According to r2SCAN with HSE06 band edges, F on O's site in BaGa2Ge2O8 in P21/c (site 4e at 0.43 0.19 0.57, in the growth that favours it most) has a formation energy with Fermi level in mid gap of 0.48 eV.